Calculated properties

Calculations on YAlO3 (R32) with GGA-PBEsol yield a calculated largest energy gap near the Fermi level of 4.141 eV and a calculated energy gap between occupied and unoccupied states of 4.141 eV.

With PBE+D3(BJ), we obtain for a (001) thin film of AuO2 (~7 Å thick, outermost Au replaced by Cu) a density of states within about 0.2 eV of the Fermi energy of 1.794 states/eV per atom.

Calculations on Al6P2As3Sb (#8) with r²SCAN yield an average distance between Al and its 4 nearest neighbours of 2.466 Å.

Calculations on Se substituting for P in Al2AsP (P-4m2) (1 in 8) with PET-OMat-S (machine-learned potential) yield a substitution energy E_sub of 0.00 eV.